Calculated properties

crystal & space group & case & method & remark & result \\
\hline
OH- and H-passivated Ge(100)-2×1 (one of each per dimer, OH lining one side of the row and H the other) & - & surface O atom (bonded to Ge, and to Si of the adsorbate; 0.1 Å above the adsorbate-free surface's top heavy atom) beside the adsorbed product of the step O-H* + SiCl4 → O-SiCl3* + HCl, coverage 0.78 per nm² & r²SCAN+rVV10 & the product may have lower forms & interatomic distance between bonded O and Ge atoms 1.83 angstrom; O–Si(ads) bond length 1.59 angstrom \\
amorphous In-Ga-Zn oxide (In:Ga:Zn = 1:4:1) & - & Ga atom (with a share of the trapped electrons; neighbours O at 1.89, 1.95 and 1.95 Å; nearest metal Ga at 2.59 Å; 1.56 Å from the defect) at an O vacancy (charge 0; the missing O was bonded to 2 Ga and 1 Zn; nearest metals Ga at 1.5 Å, Ga at 1.6 Å, Zn at 2.2 Å, Zn at 3.6 Å and Zn at 3.6 Å) & r2SCAN & not checked against measurements; a learned potential made the glass; with the core hole its sign may differ & Ga 1s BE shift (initial state only) vs. mean Ga BE of the defect-free film 0.42 eV; Ga 1s binding energy shift in the initial-state approximation, relative to the same atom without the defect 0.30 eV \\
a-Si2N2O surface with 1.7 NH2, 3.4 OH and 3.4 NH per nm², after 0.8 HF per nm² have adsorbed & - & 1.18 nm² cell & r²SCAN+rVV10 & a rebuilt layer, which a real surface needn't reach; one patch of a glass that a learned potential made; the starting surface has a lower form & mean net atomic charge (Bader) of added H with 1 N neighbours 0.44 e; mean length of the H-N bonds formed by added H with N coordination number 1 1.014 angstrom \\
MoO2Cl2 adsorbed on GaN(0001), with three F for every four top Ga atoms & - & coverage 0.95 per nm², intact & HSE06-D3//r²SCAN+rVV10 & not checked against measurements; the slab has an unscreened polarization field; a bond of the surface opens & adsorption energy (negative if bound) -2.23 eV \\
gaseous In(NHtBu)2 & - & name: bis(tert-butylamido)indium & ωB97M-V//ωB97X-D3(BJ) & not checked against measurements & adiabatic electron affinity (EA_a) 1.97 eV \\
amorphous InGaZnO4 with 6.9 OH groups/nm² & - & N atom (bonded to 2 C and Ga) of intact adsorbed Ga(NMe2)3, coverage 0.86 per nm² & r²SCAN ΔSCF on r²SCAN+rVV10 geometries & its lab check passed, but had no case like this; one small patch, and a learned potential made the glass; the surface is metastable, as it has a lower form; a bond of the surface opens & binding energy Eb of the nitrogen 1s level with respect to the vacuum level of the surface without adsorbates (calibrated to one measured line) 402.74 eV \\
(110) MgF2 surface & - & ligand transfer F* + HCOOH → HCOO* + HF, which hands HCOO to a top Mg atom (originally bonded to 5 F), 1.58 nm² cell & RPBE//r²SCAN+rVV10 & not checked against measurements & pre-reaction adsorption energy, negative for a bound state -0.88 eV; reaction energy at infinite separation of both reactants and products 0.10 eV; reaction energy to the adsorbed products, referenced to the separated reactants, excluding desorption -0.63 eV; desorption energy (E_des) of the gas-phase product 0.73 eV \\
a-GaZnO (Ga:Zn = 2:1) & - & O atom (neighbours Ga at 1.82 Å (which has 4 O), Zn at 1.87 Å (4 O), Zn at 2.02 Å (4 O); 3.33 Å from the defect) at an O vacancy holding one H (charge -1; as H on metal; the missing O was bonded to 3 Ga; nearest metals Ga at 1.2 Å, Ga at 1.8 Å, Ga at 2.8 Å, Ga at 2.9 Å and Zn at 3.5 Å) & HSE06 ΔSCF on r²SCAN geometries & not checked against measurements; a learned potential made the glass; metals trap two of the electrons; without the cell's charged background, about 0.2 eV higher per unit of positive charge & ΔBE(O 1s) relative to the O mean in the defect-free film -0.81 eV \\
the reactant complex of the gas-phase protolysis Sc(OH)Br2 + H2O → Sc(OH)2Br + HBr & - & singlet & ωB97X-D3(BJ) & - & r_Sc–Br (bond cleaved in the reaction) 2.48 angstrom; MBO of the Sc–Br bond that breaks in the reaction 0.93; r_H–O (bond cleaved in the reaction) 0.97 angstrom; MBO of the H–O bond that breaks in the reaction 0.94; d(Sc–O) for the bond formed by the reaction 2.21 angstrom; Mayer bond order of the Sc–O bond formed in the reaction 0.36 \\
a shorted capacitor of tetragonal (P4mm) PbTiO3 (001) between Al(001) electrodes & - & 16 cation planes thick, ending in TiO2 below and PbO above, fcc Al strained to fit the film, abrupt single-domain model, polarized away from the top interface & r²SCAN+rVV10 & not checked against measurements; an electrode reconstructed & out-of-plane strain at the film center relative to bulk with the same in-plane lattice parameters -2.5 % \\
a-GaZnO (Ga:Zn = 1:1) & - & H atom (of a hydroxyl; nearest O at 1.028 and 1.54 Å; its O has Zn at 1.99 Å (which has 4 O), Zn at 2.01 Å (4 O), Zn at 2.04 Å (4 O)) at interstitial H (charge -1; as a hydroxyl; nearest metals Zn at 2.2 Å, Zn at 2.3 Å, Zn at 2.4 Å, Zn at 2.5 Å and Zn at 2.8 Å) & r2SCAN & such values missed their lab check, which had only other elements; a learned potential made the glass; metals trap two of the electrons; includes a lasting rearrangement of the glass & C_Q(²H) 0.138 MHz; EFG asymmetry parameter η 0.09 \\
hydrogen-terminated silicon (100)-(2×1) with singly capped dimer atoms and 5.1 × 10¹⁴ cm⁻² of iodine in place of hydrogen & - & recoil ejection of SiI from the surface, kick along the outward normal to the group SiI as a whole, which has 3 Si-Si bonds to the surface and whose Si lies 2.35 Å below the highest atom, 1.18 nm² cell at 0 K & r2SCAN & this method missed its lab check on differences between elements' cohesive energies & unrelaxed removal energy of neutral SiI (all atoms fixed) 6.10 eV \\
the reaction Rh(C2H4)2(acac)* → Rh(C2H4)2* + acac* on Rh(111) precovered with 5.1 C2H5 per nm² & - & 1.57 nm² cell, acac: acetylacetonate & harmonic transition-state theory on RPBE//rev-vdW-DF2 & DFT didn't follow the whole path; may be too fast, as any rise to the separated fragments isn't counted; the reactant is unbound in this method, so this means little & lg(k_fwd/s⁻¹) at 200 °C -29.1; lg(k_fwd/s⁻¹) at 300 °C -21.7; lg(k_fwd/s⁻¹) at 400 °C -16.5 \\
a-InZnO (In:Zn = 2:1) & - & O atom (bonded to 4 In; 3.59 Å from the defect) at interstitial H (charge -1; as H on metal; nearest metals Zn at 1.7 Å, In at 2.1 Å, In at 2.2 Å, In at 3.0 Å and In at 3.0 Å) & LAK on r²SCAN geometries & such values missed their lab check; a learned potential made the glass; usually not the lowest form at this charge & ¹⁷O C_Q -2.59 MHz \\
vapor-phase SiF2 insertion into a bond of SiCl(CH3)3 producing CH3Si(CH3)2SiClF2 & - & - & ωB97X-D3(BJ) & - & ΔrS(298 K, 1 bar) -158.1 J/(mol K); reaction zero-point energy change ΔE_ZPE 7.1 kJ mol⁻¹ \\
Zr substitution for Hf at the (101) twin boundary in m-HfO2 & - & charge 0, one solute atom per 0.82 nm² & DD-PBE0 & not checked against measurements & change in Griffith work of interfacial separation per solute atom (Rice-Wang, negative if embrittling), solute at the energetically preferred site on either fracture surface -0.06 eV \\
protonolysis reaction GeCl4(g) + H2O2(g) → GeCl3OOH(g) + HCl(g) & - & - & transition-state theory with Eckart tunneling on CCSD(T)//ωB97X-D3(BJ) & the same calculation in ωB97M-V missed its lab check on rates; its basis overbinds saddles with such heavy atoms, so the barrier is probably too low & log10 of the bimolecular rate constant in cm³/(molecule·s) at 100 °C (high-pressure limit) -28.1; log10 of the bimolecular rate constant in cm³/(molecule·s) at 200 °C (high-pressure limit) -25.1; log10 of the bimolecular rate constant in cm³/(molecule·s) at 300 °C (high-pressure limit) -23.0; log10 of the bimolecular rate constant in cm³/(molecule·s) at 400 °C (high-pressure limit) -21.6 \\
zircon (ZrSiO4) & - & W_Zr & r2SCAN & the spin is unsure & local magnetic moment on the W atom in charge state -1, within its PAW sphere 0.96 μ_B \\
Ru(EtCp) adsorbed on Ru(10-15) precovered with 11.8 O per nm² & - & 1.35 nm² cell & optB88-vdW//rev-vdW-DF2 & the same calculation in rev-vdW-DF2 missed its lab check on clean surfaces; the search may have missed a lower arrangement of the layer & energy of formation from Ru(s), CH4(g) and H2(g) 5.75 eV \\
theta-Al2O3 & - & Cl_O-V_O associate, in the lowest form on its migration path & r2SCAN & a rival form or path lies close; not checked against measurements & lowest principal value of the force dipole tensor at defect charge q = +1, Fermi level at the top of the valence band (positive when it dilates the crystal) 4.5 eV; elastic dipole P_mid (intermediate eigenvalue, positive for outward expansion of the crystal), charge +1, EF = VBM 6.7 eV; P1 in the +1 charge state for EF = Ev (elastic dipole principal values ordered P1 ≥ P2 ≥ P3, positive for dilatation of the crystal) 15.7 eV \\
rutile TiO2 with 1 Mg for Ti and 1 O vacancy in 8 formula units & - & lowest arrangement found, (101) film clamped to the lattice of IrO2, space group P1, the ideal rutile cell's axes & PBEsol & not checked against measurements; for one orientation of the dopants; the film keeps a shear from its dopants' order & length of lattice vector a 4.640 angstrom; b lattice parameter 4.473 angstrom; unit-cell edge length c 2.989 angstrom \\
a shorted capacitor of polar (Pca21) ZrO2 (001) between Ti-ended TiN(111) electrodes & - & 8 cation planes thick, rock-salt TiN strained to fit the film, abrupt single-domain model, polarization counted from cubic fluorite, with 1/2 F added for each outermost cation at its top interface & r²SCAN+rVV10 & not checked against measurements; a band edge is near the Fermi level in r2SCAN+rVV10, so carriers may spill into the film; electrons in the film probably pin an interface's barrier & interface-averaged electron Schottky barrier in the up-polarized state minus that in the down-polarized state 0.35 eV \\
antipolar orthorhombic (Pbca) ZrO2 with V on 3.12% of the cation sites and N on 1.56% of the anion sites & - & stress-free, one quasi-random Zr31VO63N cell & r2SCAN & not checked against measurements & relative energy with respect to the ferroelectric Pca2_1 phase -2.3 meV per formula unit \\
non-crystalline Ga2O3 & - & O atom (bonded to 3 Ga at 1.83 to 2.01 Å) (the highest in coupling of 5 such), defect-free, quenched sample 6 & LAK on r²SCAN geometries & such values missed their lab check; a learned potential made the glass & ¹⁷O C_Q 5.98 MHz \\
the reaction H2O2* → OOH* + H* on Ir(111) precovered with 7.8 CO per nm² & - & 1.03 nm² cell & optB88-vdW//rev-vdW-DF2 & the same calculation in rev-vdW-DF2 missed its lab check on clean surfaces' barriers; the layer rearranges into a higher form than its reference, and a lower one may exist; any barrier to entering the layer is left out & apparent activation barrier, referenced to the gas-phase reactant 0.18 eV \\
a-GaZnO (Ga:Zn = 5:1) & - & Ga atom (bonded to 5 O; 3.55 Å from the defect) at an O vacancy (charge 0; the missing O was bonded to 1 Ga and 2 Zn; nearest metals Ga at 1.5 Å, Zn at 1.6 Å, Zn at 2.5 Å, Ga at 3.2 Å and Ga at 3.5 Å) & LAK on r²SCAN geometries & such values missed their lab check; a learned potential made the glass & C_Q(⁷¹Ga) -8.4 MHz \\
anatase (TiO2) & - & Al_Ti-N_O associate, charge +1, C1 but nearly Cs symmetry, atom: the defect's N, with 1 O, 1 Al and 1 Ti as neighbours & r2SCAN & - & on-site IFC along the stiffest principal axis (rest of the lattice fixed) 39.1 eV/Å²; on-site force constant along the intermediate principal axis (all other atoms fixed) 25.1 eV/Å²; on-site force constant along the softest direction (all other atoms fixed) 4.52 eV/Å² \\
AuAl2 & Fm-3m & Cu on Au's site & r2SCAN & - & partial charge on copper from Bader analysis -3.16 e; μ(Cu) 0 μ_B; relaxation volume -6.8 Å³; shortest Cu-Al interatomic distance 2.51 angstrom \\
rupture of the Sc-N linkage in the Sc(OH)2(H2O)-NHSc(OH)2(H2O) cluster (a model of ScN) by H2O2 with its O-O bond intact, in water & - & 3 further explicit waters, etchant at 1 mol/L, a path on which the metal first binds the new group & LC-ωPBE-D3(BJ)/SMD//B3LYP-D4 & this method missed its lab check; includes the metal's uptake of water; the metal may hold too few waters; forms with a further bridge, which can be much lower, were left out & ΔG of the reactant complex vs. separated reactants (25 °C) -61.9 kJ mol⁻¹; Gibbs free energy of the first transition state (Sc-O bond formation and H transfer) relative to the separated reactants at 25 °C -30.4 kJ mol⁻¹; G_rel of the intermediate after coordination of a new non-water ligand to the metal and before bond cleavage (25 °C, reference: separated reactants) -79.6 kJ mol⁻¹; Gibbs energy of the Sc–N cleavage/H-transfer transition state TS2 at 25 °C relative to the reactants at infinite separation -24.1 kJ mol⁻¹; ΔG of the product complex vs. separated reactants (25 °C) -134.2 kJ mol⁻¹ \\
hydrogenated amorphous silicon carbide (SiC:H) with 42% H (modelled as Si40C44H60) & - & reaction Si-CH3 + H2S → Si-SH + CH4 of one molecule with one Si-CH3 bond, mean over 3 typical bonds & PBE0-D3(BJ) on r²SCAN+rVV10 geometries & barely checked against measurements; the glass is a bond-switching model; probably about 0.2 eV too low, to judge by coupled cluster on molecules & E(TS) − E(free molecule) − E(empty glass) 2.32 eV; activation barrier ΔE‡ referenced to the molecule's most stable precursor state at the bond 2.07 eV \\
the third transition state in the aqueous oxidation of the Ge-Ge bond of GeH(OH)2-GeH3 (a cluster model of germanium) by H2O2 with HF & - & 3 further explicit waters, etchant at 1 mol/L, its parts already together, multistep oxidation; at this point: Ge-O forms, Ge-Ge breaks, O-O breaks and 2 H transfers & B3LYP-D4/C-PCM & - & germanium–germanium separation along the bond to the leaving group 2.573 angstrom; absolute value of the imaginary frequency 460 cm⁻¹ \\
reaction Co(iPr-amd)2* → Co(CH3CH(CH2)NC(CH3)NCH(CH3)CH3)(iPr-amd)* + H* on Co/Si-terminated CoSi(100) precovered with 0.6 iPr-amd per nm² & - & 1.56 nm² cell, iPr-amd: N,N'-diisopropylacetamidinate & r²SCAN+rVV10//rev-vdW-DF2 & the same calculation in rev-vdW-DF2 missed its lab check on clean surfaces' barriers; the barrier may be far too high, as the path may not begin at the reactant's lowest pose; the clean surface was searched harder than the layer; the slab's lower magnetic state isn't used; may be off by tenths of an eV, from the treatment of spin; may be bound too weakly, as this method favours another spin; it binds differently on the clean surface & difference in gas-referenced transition-state energy between the covered and clean surfaces (covered − clean) 2.35 eV \\